ωB97M-V//ωB97X-D3(BJ) run on gas-phase dissociative electron attachment e⁻ + BMe2Br → BMe2 + Br⁻ (remark: not checked against measurements) finished: 0 K thermochemical limit for the reaction = 1.33 eV